Simulation summary

crystal & space group & theory & remark & result \\
\hline
orthorhombic CmBr3 & Cmcm, No. 63 & r²SCAN+rVV10 & - & exfoliation energy 15.4 meV/Å²; exfoliation energy 71 meV/atom; layer ionisation energy 7.16 eV \\
rhombohedral Bi2S3 & R-3m, No. 166 & r²SCAN+rVV10 & - & exfoliation energy 17.2 meV/Å²; exfoliation energy 48 meV/atom; layer ionisation energy 6.65 eV \\
monoclinic Sb2OSe2 & C2/m, No. 12 & r²SCAN+rVV10 & - & exfoliation energy 25.1 meV/Å²; exfoliation energy 108 meV/atom; layer ionisation energy 5.27 eV \\
monoclinic Nb2NiSe6 & C2/m, No. 12 & r²SCAN+rVV10 & - & exfoliation energy 22.0 meV/Å²; exfoliation energy 77 meV/atom; layer states at Fermi level 0.22 per eV per atom; layer band overlap 0.54 eV; layer work function 5.36 eV \\
ScBr3 & R-3 & r²SCAN+rVV10 & - & exfoliation energy 11.9 meV/Å²; exfoliation energy 57 meV/atom; layer ionisation energy 7.59 eV; layer electron affinity 4.14 eV \\
monoclinic C4H5ErN2O7S & P21/c, No. 14 & r²SCAN+rVV10 & 4f levels left out & exfoliation energy 56.0 meV/Å²; exfoliation energy 53 meV/atom; exfoliation energy without relaxing the layer 69.3 meV/Å²; layer ionisation energy 4.49 eV; layer thickness between outermost nuclei 12.67 Å \\
trigonal Ge2Sb2Se5 & P-3m1, No. 164 & r²SCAN+rVV10 & - & exfoliation energy 19.6 meV/Å²; exfoliation energy 30 meV/atom; layer ionisation energy 5.30 eV \\
Sr6IrPd & C2/m & r²SCAN+rVV10 & - & exfoliation energy 40.6 meV/Å²; exfoliation energy 266 meV/atom; layer states at Fermi level 0.32 per eV per atom; layer work function 2.48 eV; layer thickness between outermost nuclei 3.91 Å \\
MgCl2 & P-3m1 & r²SCAN+rVV10 & - & exfoliation energy 11.2 meV/Å²; exfoliation energy 42 meV/atom; layer ionisation energy 8.64 eV; layer electron affinity 1.62 eV; layer thickness between outermost nuclei 2.74 Å \\
triclinic C6H24Ba2N2NiO24 & P-1, No. 2 & r²SCAN+U+rVV10 & - & exfoliation energy 25.6 meV/Å²; exfoliation energy 29 meV/atom; exfoliation energy without relaxing the layer 32.3 meV/Å²; layer ionisation energy 5.91 eV; layer electron affinity 2.20 eV \\
rhombohedral Hf2CBi2 & R-3m, No. 166 & r²SCAN+rVV10 & - & exfoliation energy 25.6 meV/Å²; exfoliation energy 50 meV/atom; exfoliation energy from a better stacking 27.0 meV/Å²; layer states at Fermi level 0.31 per eV per atom; layer work function 4.07 eV \\
CeSiI & P-3m1 & r²SCAN+rVV10 & - & exfoliation energy 15.1 meV/Å²; exfoliation energy 38 meV/atom; layer states at Fermi level 1.74 per eV per atom; layer work function 4.40 eV; layer net moment 1.04 μB per formula unit \\